Formula  Symmetry  Case  Functional  Result
rubidium strontium rhodium fluoride (RbSrRhF6)  P312  -  PET-MAD-S 1.6 (machine-learned potential)  elastic stiffness constant C44 25.59 GPa; VRH Poisson's ratio 0.361; longitudinal acoustic velocity (polycrystalline average) 4.196 km/s; transverse wave speed c_T in a polycrystalline solid 1.959 km/s; Debye temperature Θ_D from the average sound velocity 254.1 K
Rb2PtSe2  Immm  +3.6% biaxial strain in the (100) plane  HSE06  lowest ω_opt(Γ) (< 0 if imaginary) 41.42 cm⁻¹
ordered Ti3In0.5Ga0.5  P-6m2  -  MACE-MPA-0 (machine-learned potential)  atomic volume 17.3 Å³ per atom
copper scandium oxide (CuSc2O)  R3m  -  r²SCAN+rVV10  atomic volume 14.4 Å³ per atom
GaAl2P3  I-4m2  +2% biaxial strain in the (001) plane  GFN1-xTB (tight binding)  atomic volume 22.2 Å³ per atom
Nb-Cu-Sn compound Nb2CuSn  P4/mmm  -  HSE12s  atomic volume 17.1 Å³ per atom
vanadium tungsten sulfide (VWS4)  Amm2  -  vdW-DF-cx  atomic volume 17.4 Å³ per atom
MgZn5S4Se2  P3m1  biaxial ε_∥ = -2%, (0001) plane  optPBE-vdW  ΔE vs. the undeformed cell 7.381 meV per atom; average in-plane normal stress (+ tensile, − compressive) -2.608 GPa